Simulation summary

HSE06+BSE run on rhombohedral KNbO3 in R3m finished: binding energy Eb of the lowest-energy direct exciton = 0.719 eV, photon energy of the first optically allowed exciton resonance = 4.157 eV, RI at 589 nm (incl. excitons) = 2.290; vs experiment: KNbO3 (Amm2): refractive index 2.33 (at 633 nm)
MN15 run on CuZn2InS4 in I-42m, on the lattice of CuZn2GaS4 finished: theoretical minimum direct band gap = 3.880 eV
hybrid DFT (HSE06) run on AlZr2Sc in #119 (remark: without LO-TO splitting) finished: top zone-centre optical mode = 257 cm⁻¹
hybrid DFT (HSE06) run on SrCdZn in P4/nmm finished: density of states N(E) averaged over approximately EF ± 0.2 eV = 0.497 states/eV per atom, GH = 16.15 GPa, aggregate Young's modulus Y (VRH) = 41.34 GPa, elastic constant C11 = 50.82 GPa, elastic constant C12 = 17.87 GPa, elastic constant C13 = 25.20 GPa